- AgCu$_{4}$ (I4/mmm), Ni-on-Cu substitution (next to 12 Cu), 1 of 20 replaced: MACE-MPA-0 (machine-learned potential) substitution energy 0.05 eV
- SiP (R3m), 2D sheet, N = 4 layers: rVV10 CBM effective mass 0.26 m_0
- rutile VO$_{2}$: r2SCAN-L density of states within about 0.4 eV of the Fermi energy 0.515 states/eV per atom, spin polarization P close to the Fermi level 96.78 %, largest local magnetic moment (spin contribution) 1.079 Bohr magnetons
- BaPdO$_{3}$ (C2/m): GGA-PBEsol ΔE$_{f}$ -1.60 eV atom⁻¹
- InGaB$_{2}$As$_{4}$ (P1), (010)-oriented surface, 3.7 Å thick: GGA-PBEsol surface energy 0.52 J/m2
- CuMoO$_{4}$ (Cmcm), neutral Mo vacancy, 36-atom supercell, referenced to the pure elements: r2SCAN meta-GGA defect formation energy 9.99 eV
- CaRhPtGa2 (P4/nmm), (100) surface, 6.4 Å film: HSE06 hybrid DFT E$_{vac}$ − E$_{F}$ 4.05 eV
- LaNiCuAl$_{2}$ (P4/nmm): GGA-PBEsol average volume per atom 17.7 Å3/atom
- Sc6IrTe2 (P31m), Co substituting for Ir, 1 in 6: HISS density of states within about 0.4 eV of the Fermi energy 0.696 states/eV per atom
- Sr$_{2}$MnS$_{2}$F$_{2}$ (P$\bar{4}$m2), In-on-Mn substitution, 1 of 4 replaced: HSE06 hybrid DFT (remark: doubtful: it includes the strain energy of another functional's geometry) substitution energy 2.22 eV
- Ag$_{2}$HgGeSe$_{2}$Te$_{2}$ (Fmm2), (110)-oriented surface, 9.2 Å thick: GAM ionization potential 5.08 eV
- InSiTe3, sheet: r2SCAN+D3(BJ) electron affinity χ 4.39 eV
- ZrTi$_{2}$In$_{5}$ (I4/mmm), (100)-oriented surface, 6.4 Å thick: HSEsol E$_{vac}$ − E$_{F}$ 4.25 eV
- Sc6NiZn5 (Cmmm), neutral Sc vacancy (next to 1 Ni, 6 Sc and 7 Zn), 36-atom cell: r2SCAN meta-GGA density of states within about 0.4 eV of the Fermi energy 0.689 states/eV per atom
- ScAuAg (P4/nmm), (100)-oriented surface, 3.5 Å thick: HSE06 hybrid DFT (remark: doubtful: it includes the strain energy of another functional's geometry) surface energy 1.39 J/m2
- TiMnGaC (P$\bar{6}$m2), neutral C vacancy, supercell size: 32 atoms: r2SCAN meta-GGA density of states within about 0.4 eV of the Fermi energy 0.584 states/eV per atom, spin polarization P close to the Fermi level -0.92 %, net spin magnetisation per cell 18.68 Bohr magnetons, largest local magnetic moment (spin contribution) 2.951 Bohr magnetons